Calculated properties

Q: What does LC-ωPBE-D3(BJ)/SMD//B3LYP-D4 give for Ge-Ge bond cleavage in Ge(GeH3)(OH)2-GeH3 (a cluster model of germanium) by HF2⁻ in aqueous solution (A-type (associative) path, +1 explicit H2O, 1 M etchant) (remark: this method missed its lab check; with so few waters the separated reactants lie too high, so the etchant seems too reactive)?
A: The free energy of the pre-reaction complex with respect to the isolated reactants at 25 °C is 21.1 kJ/mol, the free energy of the Ge–F bond-forming transition state TS1 relative to the isolated reactants at 25 °C is 61.4 kJ/mol, the free energy of intermediate 1 (adduct) at 25 °C with respect to the separated reactants is 42.8 kJ/mol, the relative Gibbs energy of TS2 (Ge-Ge cleavage, 25 °C, separated reactants = 0) is 131.5 kJ/mol, the ΔG(separated reactants → Int2) at 25 °C, with the bond cleaved and a new substituent on the central atom is 130.0 kJ/mol and the Gibbs free energy of TS3 (2 H transfers) relative to the separated reactants at 25 °C is 128.4 kJ/mol.

Q: What does DD-RSH-CAM give for Ga-site Co (CoGa) in corundum-type Ga2O3 (remark: a further charge may be stable; this method missed its lab check)?
A: The q_max (stable charge states) is 2 e and the lowest stable charge state is -1 e.

Q: What does RPBE give for GB diffusion of B in fcc Rh, Σ9 (114)[1-10] symmetric tilt boundary (remark: the same calculation in r2SCAN missed its lab check)?
A: The E_seg relative to the most stable bulk Rh site (negative = bound) is -0.52 eV.

Task: estimate the DD-PBE0 on r2SCAN geometries result for an extra Ru atom in amorphous TeO2 (charge +3, Fermi level at mid-gap, mean over cells' lowest sites) (remark: not checked against measurements; a learned potential made the glass).
Answer: solution energy relative to an isolated Ru atom -4.44 eV

Q: What does r2SCAN meta-GGA give for an extra Mo atom in amorphous GeO2 (charge 0, mean over cells' lowest sites) (remark: not checked against measurements; a learned potential made the glass)?
A: The E_sol vs. bulk Mo is 0.20 eV.

Task: estimate the HSE06 hybrid DFT result for interstitial oxygen near the interface between amorphous HfO2 and the underlying amorphous In2O3 (d = 2.5 Å from interface 1 into a-HfO2, first shell: 2 Hf / 1 O (charge +2), 3 Hf (charge -2)) (remark: one site in one model; this method missed its lab check).
Answer: isotropic HFCC (17O) of the atom with the largest spin population, charge state +1 -57.9 MHz

Task: estimate the HSE06 ΔSCF on r2SCAN+rVV10 geometries result for a C atom (in C12H33N4Zr; bonded to 3 H and N; one of 4 alike) of reacted Zr(NEtMe)4 (turned into C12H33N4Zr (with H from the slab, on O)) on am-Al2O3 with a surface OH concentration of 7.2 per nm² (surface coverage 0.45 nm⁻²) (remark: not checked against measurements; one small patch, and a learned potential made the glass; the surface is metastable, as it has a lower form; other products may be lower).
Answer: C 1s CLS relative to gas-phase Zr(NEtMe)4 reference (C bonded to 3 H and N, mean over 4 atoms) 0.06 eV

Task: estimate the rev-vdW-DF2 result for chd adsorbed on Ru(0001) precovered with 1.3 PhEt per nm² (1.59 nm² cell, PhEt: ethylbenzene, chd: 1,3-cyclohexadiene).
Answer: q_Bader(ads) -0.42 e, change in work function due to adsorption -0.41 eV and top harmonic vibrational frequency of the adsorbed species 3033 1/cm

Task: estimate the r2SCAN+rVV10 result for the etch step (*O)SiF3 + HCl(g) + NH3(g) → *OH + NH3(g) + SiClF3(g) (HCl breaking the last Si-O back bond, with NH3 as the proton's relay; once the site has reacted with 1 HF) on α-quartz SiO2(0001) with a silanol number of 9.7 OH/nm² (all geminal) (simulation box with 1.44 nm² in-plane area) (remark: a proton is already shared or passed in the adsorbed state; the saddle covers only a later part of the step).
Answer: zero-point energy correction to the barrier relative to the adsorbed reactant -0.05 eV

Q: What does r2SCAN+rVV10 give for the reaction Si-Si + NH3 → Si-NH2 + H-Si of one molecule with one Si-Si bond in amorphous silicon nitride with excess silicon and 13 at.% incorporated H (SiN:H, simulated as Si52N56H16) (one bond (d = 2.37 Å) picked for its low-lying product, attacked Si with 3 N and 1 Si neighbours, leaving Si with 3 N and 1 Si neighbours at 98°, 98°, 117° to the bond) (remark: the glass is a bond-switching model)?
A: The zero-point vibrational energy correction to the reaction energy (isolated molecule and bare glass as reactants) is 0.04 eV.

Task: estimate the RPBE on rescaled rev-vdW-DF2 geometries result for Co-substituted Cu(111) (one host atom replaced in the top layer) (remark: the same calculation in rev-vdW-DF2 missed its lab check on pure metals).
Answer: substitution energy E_sub (Co from FM bulk Co, Cu to bulk Cu) 0.88 eV

Task: estimate the PBEsol on HSE06 geometries result for a complex of Ge-site As and a Ge vacancy (AsGe–VGe) in rutile GeO2 (P42/mnm, #136) (charge -2, spin 1/2, about C1 symmetry, nucleus: Ge with 6 O at 1.87 to 1.92 Å, 1.92 Å from the atom with the most spin).
Answer: ⁷³Ge quadrupolar coupling constant 9.73 MHz and spin-up minus spin-down electron count in the atom's Voronoi cell -0.006 electrons

Task: estimate the PBE0-D3(BJ)//ωB97X-D3(BJ) result for the gas-phase dissociative ionization e⁻ + Fe(cod) → Fe + cod⁺ + 2 e⁻ (cod: 1,5-cyclooctadiene) (remark: not checked against measurements).
Answer: 0 K thermochemical limit for the reaction 9.42 eV

Q: What does DFT-LDA give for a (101)-oriented TiO2/HfO2 superlattice in the rutile structure (3/1 cation-layer stacking, stress-free P21/c structure, axes of ideal rutile, monodomain, clamped-cell response at 0 K) (remark: the same calculation in r2SCAN+rVV10 missed its lab check; the rutile cell can't hold a distortion that may lower it; functionals disagree on whether it's polar; undoped rutile TiO2 comes out much too soft)?
A: The out-of-plane ε_r between E = ±1 MV/cm is 103, the field-induced out-of-plane polarization at 1 MV/cm is 8.99 μC/cm2 and the dielectric energy density under a field of 1 MV/cm applied normal to the layers is 4.45 J/cm³.

Q: What does HSE06 on r2SCAN geometries give for an O atom (bonded to 2 Ga and 1 Zn; 3.37 Å from the defect) at an O vacancy (charge 0; the missing O was bonded to 1 Ga and 3 Zn; nearest metals Zn at 1.7 Å, Zn at 1.8 Å, Zn at 1.9 Å, Ga at 3.0 Å and Zn at 3.2 Å) in Ga-Zn-O in the amorphous phase (Ga:Zn at. ratio 1:2) (remark: such values missed their lab check; a learned potential made the glass; includes a lasting rearrangement of the glass)?
A: The ¹⁷O quadrupole coupling C_Q (eQV_zz/h) is 4.83 MHz.

Task: estimate the r2SCAN meta-GGA result for an As-vacancy defect near the interface of pseudomorphically strained In0.5Ga0.5As on InP(001) (3.7 Å into the In0.5Ga0.5As from interface 1, at a site bonded to 2 Ga + 2 In, Fermi level at the VBM of In0.5Ga0.5As, against grey As) (remark: one site in one model; the defect moves or rebonds away from this site; not converged with the cell's size; not checked against measurements).
Answer: formation energy (q = -3) 4.89 eV

Task: estimate the r2SCAN on PBEsol geometries result for randomly distributed substitutional Cl on Ir sites in Ir (Fm-3m) (2.9 per 100 lattice sites).
Answer: approximate relative contribution of iridium to the PDOS at E_F 99 % and approximate relative contribution of chlorine to the PDOS at E_F 1 %

Task: estimate the rev-vdW-DF2 result for the band of the umbrella of GeH3 bonded to Ge (one mode per cell) at the reacting site after the step Ge2H6(g) → Ge2H5* + H* (at the two atoms of one dimer (bare Si and bare Ge)) on Si(001)-(2×1) surface terminated with hydrogen except at the reaction site (computational cell 2.4 nm² in area) (remark: the product may have lower forms).
Answer: harmonic wavenumber 758 1/cm

Task: estimate the vdW-DF2 result for O2/Re(0001), clean surface (intact molecule, surface coverage 0.95 nm^-2) (remark: the same calculation in r2SCAN+rVV10 missed its lab check; at best metastable, as a reacted form is lower in r2SCAN+rVV10).
Answer: adsorption energy E_ads (negative = exothermic) -1.13 eV

Q: What does optB88-vdW//rev-vdW-DF2 give for the reaction SiH3CH3* → CH3* + SiH3* on Ni/Si-terminated NiSi(111) precovered with 1.9 acac per nm² (1.54 nm² cell, acac: acetylacetonate) (remark: the same calculation in rev-vdW-DF2 missed its lab check on clean surfaces' barriers; only an estimate, as no saddle converged)?
A: The activation energy from the adsorbed reactant is 1.61 eV, the activation barrier for the back reaction starting from separately adsorbed products is 2.47 eV and the transition-state energy referenced to the vapour-phase reactant is 1.10 eV.

Q: What does HSE06 on r2SCAN geometries give for a Ga atom (bonded to 4 O at 1.80 to 1.89 Å) in amorphous InGaZnO_x (In/Ga/Zn molar ratio 3/2/1) (no defects, quench #5) (remark: such values missed their lab check; a learned potential made the glass; the sign means little, as η is near 1)?
A: The nuclear quadrupole coupling constant C_Q of ⁷¹Ga is -23.0 MHz.

Task: estimate the r2SCAN meta-GGA result for silicon interstitial in amorphous Ni50Ta50 (relaxed from the largest voids, site-averaged) (remark: a learned potential made the glass).
Answer: electrons lost by Si at the lowest-barrier hop's transition state (Bader analysis) -0.40 e, atoms-in-molecules (AIM) volume of Si at the saddle of the easiest diffusion jump 13.6 Å³, Si magnetic moment at the saddle point of the easiest hop 0 μ_B and nearest-neighbor distance of Si at the saddle point of the lowest-barrier hop 2.21 Å

Task: estimate the HSE06 hybrid DFT result for a complex of a Hf vacancy and an O vacancy (VHf–VO) in baddeleyite-type HfO2 (O site surrounded by 3 Hf atoms averaging 2.08 Å away, m_tot(q = +2) = 2 μB, m_tot(q = +1) = 1 μB) (remark: from an extrapolated curve; such barriers missed their lab check, and real ones can be far lower).
Answer: classical thermal barrier for electron capture from the 1D configuration-coordinate model, starting charge state +2 1.85 eV

Q: What does r2SCAN meta-GGA give for an O atom (bonded to 1 In, 1 Ga and 1 Zn; 3.40 Å from the defect) at an O vacancy holding one H (charge +1; as H on metal; the missing O was bonded to 2 In and 2 Ga; nearest metals Ga at 1.9 Å, In at 2.3 Å, Ga at 2.5 Å, In at 2.8 Å and Ga at 3.6 Å) in amorphous InGaZnO_x (In/Ga/Zn molar ratio 2/3/1) (remark: not checked against measurements; a learned potential made the glass; without the cell's charged background, about 0.2 eV higher per unit of positive charge; with the core hole its sign may differ)?
A: The initial-state O 1s binding energy relative to the average for oxygen in the defect-free film is -0.27 eV and the O 1s binding energy shift in the initial-state approximation, relative to the same atom without the defect is 0.15 eV.

Task: estimate the r2SCAN on r2SCAN+rVV10 geometries result for an Al atom (in C3H8AlO2; bonded to 2 O, and to 2 O of the surface) of the adsorbed product of the step O-AlMe(OiPr)* + H2O → O-Al(OH)(OiPr)* + CH4 (earlier: AlMe2(OiPr) monomer binds at O-H and loses Me as CH4) on amorphous Ta2O5 with 4.7 OH per nm² (coverage 0.79 per nm²) (remark: one small patch, and a learned potential made the glass; the surface is metastable, as it has a lower form; the product may have lower forms).
Answer: ground-state Bader charge of Al 2.48 e, Bader charge of Al with the core hole (hole charge included) 2.94 e and change in adsorbate Bader electron population from the ground state to the core-hole state (overestimates electron transfer) 0.27

Q: What does PBEsol ΔSCF on r2SCAN+rVV10 geometries give for a surface Pt atom (bonded to 9 Pt, and to 2 C of the adsorbate; 0.1 Å above the adsorbate-free surface's top heavy atom; one of 2 alike) beside intact adsorbed aniline on bare (111)-oriented platinum surface (surface coverage 0.94 nm⁻²) (remark: its lab check passed, but had no case like this)?
A: The BE(Pt 4f7/2) relative to the Fermi edge with single-line experimental calibration is 71.46 eV and the XPS chemical shift of Pt 4f7/2 from the substrate component is 0.40 eV.

Task: estimate the HSE06 ΔSCF on r2SCAN geometries result for a complex of Al-site Hf and Al-site Li (HfAl–LiAl) in wurtzite AlN (charge -1, atom: Li with 4 N at 1.98 to 2.08 Å, part of the defect) (remark: such values missed their lab check, which had only other elements).
Answer: Li 1s core-level shift with respect to Li_Al in the -2 charge state 0.62 eV

Task: estimate the r2SCAN meta-GGA result for an O atom (bonded to 1 In and 2 Ga; 2.26 Å from the defect) at interstitial H (charge -1; as a hydroxyl; nearest metals Ga at 2.4 Å, In at 2.8 Å, Ga at 2.9 Å, Ga at 3.1 Å and Ga at 3.4 Å) in In-Ga-O in the amorphous phase (In:Ga at. ratio 1:2) (remark: not checked against measurements; a learned potential made the glass; metals trap two of the electrons, and in HSE06 such forms are almost never as stable as charge +1; without the cell's charged background, about 0.2 eV higher per unit of positive charge; with the core hole its sign may differ).
Answer: initial-state O 1s binding energy relative to the average for oxygen in the defect-free film -0.39 eV and O 1s binding energy shift in the initial-state approximation, relative to the same atom without the defect -0.10 eV

Task: estimate the transition-state theory on HSE06//r2SCAN+rVV10 with r2SCAN+rVV10's prefactor result for Co/β-Si3N4(0001) (single adatom, clean surface) (remark: the same calculation in r2SCAN+rVV10 missed its lab check on barriers; the adatom is metastable, as it's lower once it enters or rearranges the surface; assumes that the spin changes freely along the path; the surface is metastable, as it has a lower form).
Answer: Γ_hop per path in the easiest direction at 25 °C 1.9e-06 s⁻¹, Γ_hop per path in the easiest direction at 100 °C 0.0094 s⁻¹, Γ_hop per path in the easiest direction at 250 °C 150 s⁻¹ and Γ_hop per path in the easiest direction at 400 °C 32000 s⁻¹

Task: estimate the LC-ωPBE-D3(BJ)/SMD//B3LYP-D4 result for F⁻ attack on a Ge(OH)3-OGe(OH)3 cluster representing GeO2 with Ge–O bond rupture in aqueous medium (associative attack at 1 molar etchant, with 4 more water molecules included explicitly) (remark: this method missed its lab check).
Answer: free energy of the pre-reaction complex with respect to the isolated reactants at 25 °C -5.3 kJ/mol, free energy of the Ge–F bond-forming transition state TS1 relative to the isolated reactants at 25 °C 10.1 kJ/mol, free energy of intermediate 1 (adduct) at 25 °C with respect to the separated reactants -6.3 kJ/mol, G_rel of the 2nd TS (H transfer, 25 °C, reference: reactants at infinite separation) 50.4 kJ/mol, ΔG of the second intermediate vs. separated reactants (adduct, 25 °C) 50.5 kJ/mol and ΔG‡ for Ge-O cleavage with H transfer via TS3 measured from the separated reactants at 25 °C 54.1 kJ/mol

Q: What does LAK on r2SCAN geometries give for an O atom (bonded to 1 In and 3 Zn; 3.63 Å from the defect) at interstitial H (charge -1; as H on metal; nearest metals Zn at 1.6 Å, Zn at 1.7 Å, In at 3.0 Å, Zn at 3.0 Å and In at 3.1 Å) in amorphous In-Zn oxide (In:Zn = 1:3) (remark: such values missed their lab check; a learned potential made the glass; the structure isn't a minimum in HSE06; usually not the lowest form at this charge)?
A: The ¹⁷O quadrupole coupling C_Q (eQV_zz/h) is 1.55 MHz.

Q: What does r2SCAN meta-GGA give for Ta on an interfacial Ti site (coherent interface, C54 TiSi2(001) / O-terminated α-quartz SiO2(0001)) (substituting on the most compressed Ti site, one solute atom per 0.59 nm², matched at 1:1 surface cells, rotated by 0.1°, SiO2 strained by -2.9% and -3.4%, with a the shortest axis and c the longest) (remark: not checked against measurements; an idealized interface, with no sites tried inside the SiO2)?
A: The bulk-to-segregation-site energy difference for the solute, substitutional in bulk TiSi2 as reference (negative = exothermic segregation) is 0.92 eV.